DFT results

According to r2SCAN meta-GGA, TaIr5 in C2/m (cell parameters taken from TaPt5) has a mean density of states in a window of roughly ±0.2 eV centred on EF of 0.875 states/eV per atom, a G_Hill of 165.4 GPa, an isotropic Young's modulus in the Voigt–Reuss–Hill (VRH) scheme of 410.3 GPa, a VRH Poisson's ratio of 0.240, a polycrystalline longitudinal elastic wave velocity vl of 4.874 km s⁻¹ and a transverse elastic wave velocity in the polycrystal of 2.850 km s⁻¹. At the r2SCAN meta-GGA level, LiAc2OsSe6 in Fm-3m shows a volume of 24.0 A^3/atom. At the r2SCAN meta-GGA level, NbMoS4 in P-3m1 (cell parameters taken from NbMoSe4) shows a mean density of states in a window of roughly ±0.4 eV centred on EF of 0.383 states/eV per atom. At the MS0 level, Kr in Fm-3m shows an electron band mass of 0.54 m_0. When Kr (solid, Fm-3m) is measured, the electron mass is 0.5 m_e (from Wannier series of methyl iodide impurity, impurity absorption spectra). According to DFT (PBEsol), BaPb in P63/mmc (remark: doubtful) has a mean density of states in a window of roughly ±0.2 eV centred on EF of 1.247 states/eV per atom and a mean Fermi velocity ⟨vF⟩ of 3.596 10⁵ m/s. According to DFT (PBEsol), Pb2Mg3S4Se in R3m has an electron band mass of 0.71 m_0. According to HSE06 hybrid DFT, L21 VNi2Al has a mean density of states in a window of roughly ±0.2 eV centred on EF of 0.404 states/eV per atom and a mean Fermi velocity ⟨vF⟩ of 4.790 10⁵ m/s. According to CHGNet 0.3.0 (machine-learned potential), Sr2Os4GeP3 in Amm2 (under 9 GPa pressure) has a volume of 16.7 A^3/atom. At the mBJ level, Ag5Se2Cl in C2/m (+2.4% isotropic strain within the (001) plane) shows a calculated band gap of 1.29 eV. According to DFT-LDA, Ti2CN in P-3m1 has a calculated band gap of 0.00 eV. According to EAM (force field), FePd3Ni12 in P4/mmm has a G_Hill of 64.11 GPa, an isotropic Young's modulus in the Voigt–Reuss–Hill (VRH) scheme of 169.4 GPa, a C11 of 207.5 GPa, a C12 of 133.4 GPa, a C13 of 135.4 GPa and a C33 of 197.9 GPa. At the r2SCAN meta-GGA level, ilmenite ZnSnO3 (under 10 GPa pressure) (remark: doubtful) shows a hole eff. mass (directional harmonic avg.) of 2.768 m_0. At the EAM (force field) level, MoAg7 in I4/mmm (remark: not the ground state) shows a volume of 17.1 A^3/atom. According to r2SCAN+rVV10, β-SnSe (+3% isotropic strain within the (001) plane) has a length of lattice vector a of 4.375 Å, a lattice constant b of 12.15 Å, a c-axis lattice parameter of 4.157 Å, a theoretical density of 5.945 g/cm3, an average nearest-neighbour interatomic distance of 2.706 Å and a shortest bond length from Se to its first coordination sphere of 2.706 Å. Experiment gives unstrained SnSe (Pnma) a density of 6.179 g/cm³ (273 K). At the SCAN level, CaPt2GaSn in P4/nmm shows a volume of 19.9 A^3/atom. At the HISS level, Sc3Ag3VS8 in R-3m shows a mean density of states in a window of roughly ±0.4 eV centred on EF of 0.388 states/eV per atom, a spin polarization near EF of 15.42 % and a maximum local spin moment of 1.881 Bohr magnetons. According to PBE0, BeZnHg3Te5 in Pm (-1% isotropic strain within the (001) plane) has a calculated minimum direct energy gap of 1.386 eV. According to SevenNet-0 (machine-learned potential), TaCu5Au4 in C2/m has a bulk modulus of 150 GPa. At the r2SCAN meta-GGA level, In3B3N4P2 in P3m1 shows a mean density of states in a window of roughly ±0.4 eV centred on EF of 0.118 states/eV per atom. At the MVS level, Rb2Cd2SbBi in P4mm (remark: doubtful) shows a hole eff. mass (directional harmonic avg.) of 0.422 m_0. At the r2SCAN meta-GGA level, Ru2CoSi in F-43m shows a mean density of states in a window of roughly ±0.2 eV centred on EF of 0.549 states/eV per atom, a mean Fermi velocity ⟨vF⟩ of 3.839 10⁵ m/s, a spin polarization near EF of 1.77 % and a maximum local spin moment of 1.782 Bohr magnetons. At the DFT-LDA level, PbRuO3 in P21/m shows a calculated minimum direct energy gap of 0.399 eV. According to r2SCAN meta-GGA, Zr3Ru3Si2Ge in P-62c has a theoretical density of 8.109 g/cm3, an average nearest-neighbour interatomic distance of 2.586 Å, a length of lattice vector a of 6.734 Å and a c-axis lattice parameter of 7.358 Å. According to r2SCAN+D3(BJ), LiScTe2 in Pmma has a volume of 25.5 A^3/atom.